DFT results

Calculations on an initially pristine α-quartz SiO₂(0001) siloxane surface in which 2.8 oxygen atoms per nm² have each been exchanged for 2 Cl (1.44 nm² surface cell) with r²SCAN+rVV10 (remark: a rebuilt layer, which a real surface needn't reach) yield a pre-modification mean Bader charge of surface Si that becomes bonded to 1 added Cl of 3.35 e, an avg. Bader partial charge, surface Si carrying 1 added Cl, after modification of 3.30 e, an avg. Si-O back bond length, surface before modification, intact bonds, surface Si with 1 added Cl of 1.610 Å and an average length of the unbroken Si–O back bonds after surface modification, for surface Si atoms with 1 added Cl attached of 1.613 Å.